Simulation summary

1. Ba₂CdUO₆ (space group Fm3̄m, No. 225): DFT (r2SCAN) energy difference between the first and second conduction bands 0.87 eV, mh* 1.3 m_e, density-of-states mass md* for holes 11 m_e, 300 K effective density of valence-band states NV 9.3e+20 cm^-3, valence-band separation Ev1 − Ev2 0.00 eV
2. TlCeO(PO₄) (space group C2/c, No. 15): DFT (r2SCAN) energy difference between the first and second conduction bands 0.00 eV, mh* 2.8 m_e, density-of-states mass md* for holes 2.9 m_e, 300 K effective density of valence-band states NV 1.2e+20 cm^-3, valence-band separation Ev1 − Ev2 0.28 eV